First-principles data

DFT (PBEsol) gives a slab model of the (10-10) surface of RhBi (thickness ≈ 7 Å, Zn substituted for the outermost Bi) (remark: doubtful) an electronic density of states near the Fermi level (within about 0.2 eV) of 0.532 states/eV per atom.
DFT (PBE) gives a (010) slab of monoclinic PtPdCu₂ (#12) (5.5 Å thin film) (remark: doubtful) an electronic density of states near the Fermi level (within about 0.2 eV) of 0.738 states/eV per atom.
DFT (PBE) gives a (100) slab of tetragonal PtNiGe (#119) (7.7 Å thin film) an electronic density of states near the Fermi level (within about 0.2 eV) of 0.731 states/eV per atom.
DFT (PBEsol) predicts that a slab model of the (001) surface of CoPt (t_film ≈ 9 Å, surface ∥ parent {10-10}_hex, Si replacing the outermost Pt) (remark: doubtful) has an electronic density of states near the Fermi level (within about 0.2 eV) of 1.154 states/eV per atom.
DFT (PBEsol) predicts that a (010) slab of orthorhombic TiSi (titanium monosilicide) (#65) (8.4 Å thin film) has an electronic density of states near the Fermi level (within about 0.2 eV) of 0.873 states/eV per atom.
DFT-LDA gives the (010) surface of W2SiGe3 (Amm2) (9.4 Å film) an electronic density of states near the Fermi level (within about 0.2 eV) of 0.584 states/eV per atom.
revPBE predicts that the (100) surface of TiVGe2Si2 (C2) (6.3 Å film) has an electronic density of states near the Fermi level (within about 0.2 eV) of 0.679 states/eV per atom.
DFT (PBE) predicts that the (10-10) surface of Hf2S (P63/mmc) (8.8 Å film) has an electronic density of states near the Fermi level (within about 0.2 eV) of 0.902 states/eV per atom.
DFT (PBEsol) predicts that a (10-11) slab of rhombohedral Fe₂Ni₃ (#166) (4.3 Å thin film) has an electronic density of states near the Fermi level (within about 0.2 eV) of 1.302 states/eV per atom, a spin polarization near E_F of -73.32 % and a highest spin moment of any atom of 2.775 μ_B.
DFT-LDA gives a (010) slab of orthorhombic TiTaNbMo₃ (#35) (9.1 Å thin film) an electronic density of states near the Fermi level (within about 0.2 eV) of 1.032 states/eV per atom.
PBE+D3(BJ) gives the (010) surface of MgIn2Sb (Cm) (4.1 Å film) an electronic density of states near the Fermi level (within about 0.2 eV) of 0.500 states/eV per atom.
r2SCAN meta-GGA gives a slab model of the (0001) surface of Pb (lead) (~15 Å thick) an electronic density of states near the Fermi level (within about 0.2 eV) of 0.631 states/eV per atom.